Computed values

[r2SCAN] zinc-blende CdTe (F-43m), In on Cd's site next to a vacancy of Cd, charge -1 (remark: such values missed their lab check, which had only other elements): initial-state Te 3d BE shift vs. pristine bulk (one atom, 1.4 Å from defect center) = -0.29 eV, initial-state Te 3d BE shift vs. the perfect crystal (avg. of 2 atoms, 3.4 Å from defect center) = -0.73 eV, initial-state Te 3d BE shift vs. the perfect crystal (avg. of 2 atoms, 3.7 Å from defect center) = 0.05 eV, initial-state Cd 3d BE shift vs. the perfect crystal (avg. of 2 atoms, 3.9 Å from defect center) = -0.26 eV, initial-state Cd 3d BE shift vs. the perfect crystal (avg. of 2 atoms, 4.0 Å from defect center) = -0.32 eV, initial-state Te 3d BE shift vs. pristine bulk (one atom, 4.6 Å from defect center) = -0.77 eV